Computed values

Within r²SCAN+rVV10, an inhibitor layer of 1-octanethiol (bound by OctSH + OH* → C8H17S* + H2O) on amorphous HfO2 with 6.7 OH per nm² (1.19 nm² cell, 0.8 molecules per nm²) (remark: one patch of a glass that a learned potential made) is found to have an energy of the highest occupied electronic state of the slab with respect to the vacuum level of -5.84 eV and an E_LUMO of the slab relative to E_vac of -1.56 eV.